| Formula | Symmetry | experiment | Theory | Remark | Mean electron effective mass [electron masses] |
|---|---|---|---|---|---|
| rhombohedral ordered Ba0.5Sr0.5Te | #160 | - | TASK | - | 0.49 |
| trigonal Li3FrS2 | #164 | - | PBEsol | - | 0.38 |
| trigonal TePBr | #156 | - | r²SCAN+D4 | - | 0.26 |
| Cs4Si2AsP3 | Cm | - | PBEsol | - | 0.54 |
| MgHg3S2Te2 | Pm | - | HISS+SOC | - | 0.09 |
| trigonal ordered Hg0.25Cd0.75Se0.25Te0.75 | #156 | - | HSE06 | - | 0.07 |
| CuGaS2 | R-3m | CuGaS2 (I-42d): electron mass 0.13 m_e (phase-shift-difference) | TASK | - | 0.32 |
| trigonal ordered Hf0.2Zr0.8S0.6Se1.4 | #156 | - | r2SCAN | - | 0.58 |
| trigonal B2NP | #156 | - | r2SCAN | - | 0.41 |
| rhombohedral Bi2S2Se | #166 | - | rev-vdW-DF2 | - | 0.16 |
| orthorhombic ordered In0.6Al0.4P0.4As0.6 | #44 | - | optB88-vdW | - | 0.04 |
| cubic LiNaSe | #216 | - | r2SCAN | - | 0.29 |
| orthorhombic ordered RbTa0.5Nb0.5S3 | #44 | - | SCAN+rVV10 | - | 0.76 |
| tetragonal BiZnO2I | #107 | - | SOGGA11 | doubtful: it relaxed to a cell whose proportions differ from the given one's by over 8% | 0.35 |
| trigonal AlGa3In2N6 | #156 | - | r2SCAN | - | 0.15 |
| monoclinic Al2Si2S5O | #8 | - | AM05 | doubtful | 0.59 |